Simulation summary

| formula | case | method | remark | result |
|---|---|---|---|---|
| gaseous norbornadiene | name: bicyclo[2.2.1]hepta-2,5-diene | G0W0@ωB97X-D3(BJ)//ωB97X-D3(BJ) | not checked against measurements | vertical ionization energy from occupied level 12 (counted from the HOMO, degenerate levels as one) 22.4 eV; vertical ionization energy from occupied level 13 (counted from the HOMO, degenerate levels as one) 23.6 eV; vertical ionization energy from occupied level 14 (counted from the HOMO, degenerate levels as one) 27.4 eV |
| gaseous SiH(NHtBu) | name: (tert-butylamido)hydridosilicon | G0W0@ωB97X-D3(BJ)//ωB97X-D3(BJ) | not checked against measurements | vertical ionization energy from occupied level 12 (counted from the HOMO, degenerate levels as one) 22.6 eV; vertical ionization energy from occupied level 13 (counted from the HOMO, degenerate levels as one) 24.5 eV; vertical ionization energy from occupied level 14 (counted from the HOMO, degenerate levels as one) 27.8 eV |
| gaseous SF3Br | name: bromotrifluorosulfur | G0W0@ωB97X-D3(BJ)//ωB97X-D3(BJ) | not checked against measurements | vertical ionization energy from occupied level 12 (counted from the HOMO, degenerate levels as one) 24.1 eV; vertical ionization energy from occupied level 13 (counted from the HOMO, degenerate levels as one) 26.9 eV; vertical ionization energy from occupied level 14 (counted from the HOMO, degenerate levels as one) 37.1 eV; vertical ionization energy from occupied level 15 (counted from the HOMO, degenerate levels as one) 40.0 eV |